Calculated properties

formula  symmetry  system  method  remark  result
fluorine-passivated Si₀.₅Ge₀.₅(100)-2×1 surface with a single F bonded to every dimer atom  -  etch step (*GeF)(*Si)2SiF + F2(g) → (*Si)2SiF2 + *GeF2 (F2 breaking the Si-Ge dimer bond), at the Si that starts bonded to F at 1.59, Si at 2.35, Si at 2.35 and Ge at 2.47 Å, whose 2.47 Å bond breaks, 1.22 nm² cell  r²SCAN+rVV10  not checked against measurements; one random arrangement of the alloy  energy of the product state with respect to the non-interacting reactants -7.74 eV
clean Si₀.₂₅Ge₀.₇₅(001)-(2×1) surface  -  band of the scissor of SiH2 bonded to C and Si (one mode per cell) at the reacting site after the step SiH3CH3(g) → SiH2CH3* + H* (at the two atoms of one dimer (bare Si and bare Si)), 2.5 nm² cell  PBEsol  not checked against measurements; the product may have lower forms  IR intensity per cell with the field normal to the surface 1.4 km/mol
the reaction Si2H6* → SiH3SiH2* + H* on Si-terminated TaSi2(10-12) precovered with 7.9 CH3O per nm²  -  1.53 nm² cell  harmonic transition-state theory on r²SCAN+rVV10//rev-vdW-DF2  the same calculation in rev-vdW-DF2 missed its lab check on clean surfaces' barriers; the surface itself rearranges; the layer rearranges into a lower form than its reference; an adsorbed state may be short-lived; it may split as it lands; the layer has a lower arrangement that the search missed; counts from the reactant's rearranged layer; the top may be too high, as its layer is in a higher form than the reactant's; the search may have missed a lower arrangement of the layer; may include a further rebuilding of the surface; the barrier may be far too high, as the top wasn't joined to the reactant; no saddle, as the path falls straight to the products  log₁₀ of the forward rate constant k_f (s⁻¹) at 200 °C 4.6; log₁₀ of the forward rate constant k_f (s⁻¹) at 300 °C 5.5; log₁₀ of the forward rate constant k_f (s⁻¹) at 400 °C 6.2
gaseous VEt4  -  name: tetraethylvanadium  ωB97X-D3(BJ)  -  zero-point energy 6.948 eV
Al₃Ti(110) surface reaction Ti(CH₃)Cl₃* → Ti(CH₃)Cl₂* + Cl* (Al-terminated slab, 17.1 at./nm² of preadsorbed Al)  -  1.4 nm² cell  optB88-vdW//rev-vdW-DF2  the same calculation in rev-vdW-DF2 missed its lab check on clean surfaces' barriers; DFT didn't follow the whole path  E_TS − E_IS, with the adsorbed reactant as initial state 0.12 eV; apparent activation energy relative to the gas-phase reactant -0.47 eV
amorphous In-Ga-Zn oxide (In:Ga:Zn = 2:3:1)  -  Zn atom (neighbours O at 1.88, 1.91, 2.09 and 2.18 Å; nearest metal Ga at 2.90 Å; 5.64 Å from the defect) at an O vacancy with one H 6.0 Å away (charge 0; as H on metal; the missing O was bonded to 1 In and 2 Ga; the metals nearest to the vacant site are In at 2.0 Å, Zn at 2.2 Å, Ga at 2.5 Å, Ga at 3.0 Å and In at 3.1 Å)  HSE06 on r²SCAN geometries  a learned potential made the glass; this form is never the stable one in HSE06  atomic s spin population ρ_s in the PAW sphere 0.008 electrons; p-electron spin moment of the atom within its PAW sphere 0.021 electrons; net spin of d character in the atom's projector augmented-wave sphere 0.025 electrons
Mo₂C (molybdenum hemicarbide)  Pbcn, orthorhombic  interstitial magnesium  RPBE on r²SCAN geometries  not checked against measurements  solution energy of Mg relative to bulk Mg 5.69 eV
(111)-oriented TiN with one NH on every N site of the next growth layer  -  surface Ti atom (bonded to 3 N, and to N of the adsorbate; 0.7 Å above the adsorbate-free surface's top heavy atom) beside intact adsorbed NH2, coverage 1.08 per nm²  r²SCAN+rVV10  an idealized termination; at best metastable, as a reacted form is lower; a bond of the surface opens  Ti-N bond length (min) 1.91 Å; longest Ti–N bond 1.93 Å; Ti–N bond length to the adsorbate 1.92 Å
Si-Si bond breaking in SiHF-Si by H2O with H₃PO₄ assistance, edge site, ten-atom Si cage with H termination, (100)-face cluster model, aqueous  -  3 further explicit waters, etchant at 1 mol/L, an alternative to the lowest path found, associative path  r²SCAN-D4/SMD//B3LYP-D4  this method missed its lab check  largest free energy barrier at 25 °C measured from the reactants or any preceding minimum 98.6 kJ/mol
porous OSG low-k dielectric (SiCOH) with Si:CH3 = 3:2 (represented by Si₂₇C₁₈O₄₅H₅₄)  -  one NO molecule, at one cell's bottleneck, centred 2.6 Å from the nearest atom of the undisturbed glass, closest contact N to H 2.72 Å  PBE0-D3(BJ) on r²SCAN+rVV10 geometries  not checked against measurements; the glass is a bond-switching model; the search can miss sites where the gas takes an electron or reacts; the top is approximate, as no saddle converged  permeation barrier (highest point on the lowest-barrier path through the glass, relative to the free gas) -0.13 eV; diffusion barrier (highest point on the lowest-barrier path through the glass, relative to the lowest-energy site) 0.07 eV
Y,F-codoped polar orthorhombic Hf₀.₅Zr₀.₅O₂ (Pca2₁) with Y on 3.12% of cation sites and F on 1.56% of anion sites  -  stress-free, one quasi-random Zr16Hf15YO63F cell  r²SCAN+rVV10  not checked against measurements  lattice parameter a 5.259 Å; b-axis lattice constant 5.050 Å; unit-cell dimension along the c axis 5.076 Å
gas-phase reaction SiF3(NHMe) → SiHF3 + HN=CH2  -  -  PBE0-D3(BJ)  not checked against measurements  molar entropy of activation for one step at 298 K and 1 bar -10 J/(mol K)
α-quartz silicon(IV) oxide  P3₂21, trigonal  oxygen vacancy neighboring a fluorine atom occupying an oxygen lattice site, net spin 0 μB at charge +3 and 1 μB at charge +2, in a metastable form at charge +2  HSE06  one charge is never the lowest (negative U); the pair isn't bound at some charges; an unsure charge correction; such values missed their lab check  reorganization energy in charge state +3, from the optimized geometry of charge state +2 2.27 eV
gaseous BCl2(AsH3)  -  name: (arsine)dichloroboron  binary-encounter-Bethe (BEB) theory on G0W0 levels//ωB97X-D3(BJ)  not checked against measurements  electron-impact TICS at 8 eV 0.290 Å²; electron-impact TICS at 10 eV 0.693 Å²; electron-impact TICS at 12 eV 1.28 Å²; electron-impact TICS at 15 eV 3.14 Å²; electron-impact TICS at 20 eV 6.80 Å²; electron-impact TICS at 30 eV 11.4 Å²
fluorinated monoclinic HfO2(001), with 7.6 bridging F per nm²  -  C atom (bonded to O and 2 C) of intact adsorbed hexafluoroacetylacetone (enol), coverage 0.95 per nm²  r²SCAN ΔSCF on r²SCAN+rVV10 geometries  its lab check passed, but had no case like this; one of several forms of this termination; the surface is metastable, as it has a lower form; at best metastable, as a reacted form is lower  C 1s core ionization energy (relative to the vacuum level of the surface with no adsorbate, calibrated using one experimental peak) 292.33 eV
amorphous Cu₅₀Zr₅₀ with one Cu atom replaced by Sb  -  mean over sites  r2SCAN  not checked against measurements; a learned potential made the glass; only 1 site gave a value; sites were chosen for an easy hop of the host's atom  energy barrier for hopping into an adjacent Cu vacancy 2.03 eV
elementary step CH₃CH₂I* → CH₂CH₂I* + H* on the Ru(0001) surface precovered by 3.1 Me-amd nm⁻²  -  1.59 nm² cell, Me-amd: N,N'-dimethylacetamidinate  harmonic transition-state theory on rev-vdW-DF2  this method missed its lab check on clean surfaces' barriers; any barrier to entering the layer is left out; only an estimate, as no saddle converged; may be too fast, as any rise to the separated fragments isn't counted; a reactant or product has no intact minimum; further bonds break past the saddle  common logarithm of the reaction probability per surface collision from the gas phase at 300 °C, layer blocking not included -3.9
bare Ir(111)  -  ordered monolayer of the thiol C12H10S (R-SH → RS* + ½ H2, R = biphenyl-4-yl)  rev-vdW-DF2  not checked against measurements; a thicker slab probably binds a little more strongly; a small difference, which magnifies errors  ΔE per added molecule (3.93 → 4.49 molecules/nm², ΔE < 0 favorable) -0.6 eV; ΔE per added molecule (4.49 → 5.24 molecules/nm², ΔE < 0 favorable) -0.8 eV
gas-phase reaction Zn(C5Me5)2 → Zn(C5Me5) + C5Me5  -  -  a collision-limit estimate on r²SCAN-D4//PBE0-D3(BJ)  not checked against measurements  log10 of an upper bound on the high-pressure rate constant in s⁻¹ at 200 °C -4.1; log10 of an upper bound on the high-pressure rate constant in s⁻¹ at 300 °C 0.1; log10 of an upper bound on the high-pressure rate constant in s⁻¹ at 400 °C 3.0
bare W(110)  -  surface W atom (bonded to 10 W, and to Cl of the adsorbate; level with the adsorbate-free surface's top heavy atom; one of 6 alike) beside reacted InCl3 (split into In (on W) and 3 × Cl (on W)), coverage 0.88 per nm²  PBEsol ΔSCF on r²SCAN+rVV10 geometries  its lab check passed, but had no case like this; other products may be lower  BE(W 4f7/2) relative to the Fermi edge with single-line experimental calibration 31.23 eV; W 4f7/2 CLS relative to the substrate component -0.16 eV
a-In-Zn-O (cation ratio In:Zn = 1:1)  -  Zn atom (bonded to 5 O; 3.56 Å from the defect) at an O vacancy with one H 4.2 Å away (charge +1; as H on metal; the missing O was bonded to 3 In and 1 Zn; the metals nearest to the vacant site are In at 2.0 Å, In at 2.3 Å, In at 2.5 Å, Zn at 2.6 Å and Zn at 2.6 Å)  LAK on r²SCAN geometries  such values missed their lab check; a learned potential made the glass; the sign means little, as η is near 1  ⁶⁷Zn C_Q -11.0 MHz
chlorinated α-Al₂O₃(0001) (5.1 nm⁻² terminal Cl, 5.1 nm⁻² bridging OH)  -  reaction O-H* + SiH2Cl2 → O-SiH2Cl* + HCl (first ligand exchange), 1.37 nm² cell  transition-state theory on rev-vdW-DF2//r²SCAN+rVV10  r2SCAN+rVV10 missed its lab check on barriers  log10 of the first-order rate constant in s⁻¹ for barrier crossing from the adsorbed state at 300 °C -5.7; log10 of the first-order rate constant in s⁻¹ for barrier crossing from the adsorbed state at 400 °C -3.2
a-Ga-Zn-O (cation ratio Ga:Zn = 1:1)  -  O atom (bonded to 2 Ga and 1 Zn; 3.49 Å from the defect) at an O vacancy holding one H (charge +1; as H on metal; the missing O was bonded to 2 Ga and 1 Zn; nearest metals Ga at 1.8 Å, Zn at 2.0 Å, Ga at 3.1 Å, Ga at 3.5 Å and Zn at 3.6 Å)  HSE06 on r²SCAN geometries  such values missed their lab check; a learned potential made the glass  ¹⁷O quadrupolar coupling constant C_Q 6.28 MHz
free-standing La₂O₃ (112̄0) thin film of 8 cation layers (hexagonal, P-3m1)  -  indexed on a 3.9 × 3.9 × 6.1 Å cell, with 4 H2O taken up on each face per 41 Å² cell  r²SCAN+rVV10  not checked against measurements; some molecules are loosely bound and turn easily; sensitive to the arrangement of H  ⟨q_Bader⟩ for H₂O coordinated by 1 cation on the lower-E_vac surface -0.04 e
hydrogen interstitial defect in a-In-Ti-O, In/Ti = 5/1  -  -  HSE06  a learned potential made the glass; not checked against measurements; the RPA puts such levels lower in energy; single trapped electrons weren't searched, and may be lower in hybrids; some of its traps are shallow in r2SCAN, and may ionise in a larger cell  site-to-site standard deviation of the +1/-1 thermodynamic transition level 0.20 eV; standard deviation of the (+1/-1) charge transition level over sites, after any downhill hop in each charge state 0.19 eV
Si(110) whose top-layer Si atoms each carry one F  -  etch step F(g) → F (on its neighbour Si), with the surface's Si-Si parted (the first reaction of F• near the Si-Si chain bond of (*Si)(*SiF)2SiF), 1.25 nm² cell  r²SCAN+rVV10  not checked against measurements  reaction energy ΔE_r from the isolated reactants to the product -3.58 eV
hexagonal WS₂ (2H, P63/mmc) with 6.25% I occupancy of the S site (2.3×10²¹ I atoms/cm³)  -  bulk layered crystal, periodic array of neutral dopants, at the undoped r2SCAN+rVV10 lattice, no spin-orbit coupling  HSE06 on r²SCAN+rVV10 geometries  not checked against measurements  theoretical undoped host band gap 1.576 eV
GaAs (gallium monoarsenide)  F4̄3m, cubic  Sn substituting for Ga at an undissociated screw dislocation, Burgers vector 1/2⟨110⟩, line along ⟨110⟩, core structure: glide set, reconstructed with a double period, one defect per 16.0 Å of line  r2SCAN  this method missed its lab check in Si  defect–dislocation binding energy at E_F = E_V + 0.14 eV, positive for attraction 0.47 eV; defect–dislocation binding energy at E_F = E_V + 0.79 eV, positive for attraction 0.75 eV
cubic diamond (carbon)  -  interstitial boron, net spin 0 μB at charge +1 and 1 μB at charge 0, in a metastable form at charge +1  DD-r²SCAN  -  charge-state transition level (+/0) referenced to the VBM 1.18 eV; charge-state transition level (+/0) under the CBM 4.41 eV
clean (110) surface of molybdenum  -  band of the bend of CH bonded to two C and Mo (the 3rd highest in wavenumber of 3 such; 2 modes per cell) at the reacting site after the step C5H5* → C5H4* + H* (earlier: Cp is adsorbed alone), 1.1 nm² cell  r²SCAN+rVV10  such values missed their lab check in r2SCAN+rVV10; the product may have lower forms  harmonic wavenumber of the lowest mode in the band 803 1/cm; max. harmonic freq. in the band 813 1/cm
rutile SnO2  P42/mnm  Mn on Sn's site, charge 0, spin 3/2, about D2h symmetry  r²SCAN on HSE06 geometries  -  combined contribution of all manganese atoms to the net spin magnetisation 2.91 electrons; combined contribution of all oxygen atoms to the net spin magnetisation 0.06 electrons; combined contribution of all tin atoms to the net spin magnetisation 0.03 electrons
4H-carborundum  -  tantalum atom occupying a silicon lattice site, 4H polytype, charge -1, spin 1, on the quasi-cubic site of Si, about C3v symmetry, nucleus: C with 3 Si at 1.83 to 1.84 Å and 1 Ta at 2.07 Å, 2.07 Å from the atom with the most spin, mean of 3 alike  DD-PBE0 on HSE06 geometries  -  Voronoi spin population of the atom 0.064 electrons